At the r²SCAN+rVV10 level, the removal of one surface atom as SiI4(g) on H-terminated Si(110) surface, one H atop each top Si atom, after I substitution of 4.8 H nm⁻² (simulation cell with a 1.25 nm² cross-section parallel to the surface) (remark: not checked against measurements; an upper bound) shows an energy of removal at the most favourable site found, using surface ligands where any are needed of 5.85 eV.

According to RPBE//r²SCAN+rVV10, the removal of one surface atom as CF2(g) on diamond(100)-(2×1), with one H on each dimer atom, after replacing 15.8 H per nm² by F (simulation cell with a 1.01 nm² cross-section parallel to the surface) (remark: not checked against measurements; an upper bound) has an energy of removal at the most favourable site found, using surface ligands where any are needed of 6.90 eV.

At the r²SCAN+rVV10 level, the removal of one surface atom as GeCl(g) on Ge(100)-(2×1), with one Cl on each dimer atom, after adsorbing 3.1 O per nm² (1.28 nm² cell) (remark: not checked against measurements; a rebuilt layer, which a real surface needn't reach; an upper bound) shows an energy of removal at the most favourable site found, using surface ligands where any are needed of 4.27 eV.